CsSm2CuSe4 (Cmcm, #63), gap: HSE06, wavelength: 589, thickness: 500 | r²SCAN with independent particles and HSE06's gap | absorption coefficient at 589 nm 0.90 per μm | limiting solar efficiency of a film 500 nm thick 13.1 % | electronic permittivity by independent particles 6.26